Simulation summary

[DFT-r2SCAN] ordered CdS0.8Se0.2 (R3m, No. 160), under biaxial strain of -0.5% in the (0001) plane: unit cell dimension a = 4.173 Å, cell length c = 51.66 Å, theoretical density = 4.918 g/cc, mean distance to the closest neighbouring atom = 2.553 Å, shortest S–X distance (X in the first shell) = 2.539 Å, longest S–X distance (X = first-shell neighbor) = 2.552 Å
[r2SCAN+D3(BJ)] NbW3Se7Te (P3m1, No. 156), uniaxially strained by +3% along [1-100]: unit cell dimension a = 3.424 Å, cell length c = 26.29 Å, theoretical density = 8.412 g/cc, mean distance to the closest neighbouring atom = 2.561 Å, shortest Nb–X distance (X in the first shell) = 2.554 Å, longest Nb–X distance (X = first-shell neighbor) = 2.784 Å
[DFT-HSE06] CaTiGe2O7 (C2, No. 5), under biaxial strain of +0.5% in the (001) plane: unit cell dimension a = 6.899 Å, b = 8.506 Å, cell length c = 4.756 Å, theoretical density = 4.183 g/cc, mean distance to the closest neighbouring atom = 1.803 Å, shortest O–X distance (X in the first shell) = 1.722 Å
[DFT-r2SCAN] AgIn2AsS2 (I-4m2, No. 119): unit cell dimension a = 4.172 Å, cell length c = 17.85 Å, theoretical density = 5.096 g/cc, mean distance to the closest neighbouring atom = 2.542 Å